Calculated properties

[PBEsol+DMFT] TaIrCo6 [P4/mmm]: maximum PM-phase persistent d-shell moment = 0.523 μ_B, instantaneous d-shell moment (maximum over sites) = 1.562 μ_B